Task: estimate the rev-vdW-DF2 result for Ir(cyclo[CH2CHCHCHCHCH])(MeCp) adsorbed on Ir(111).
Answer: shortest bond from adsorbate Ir to surface Ir 2.37 Å, shortest bond from adsorbate C to surface Ir 2.12 Å, longest C-C bond length within the adsorbate 1.53 Å and longest Ir-C bond length within the adsorbate 2.17 Å